We ran r²SCAN on a (011)-oriented Na2LiNbO4 surface (space group P2/c) and found that its surface energy σ is 0.65 J m⁻².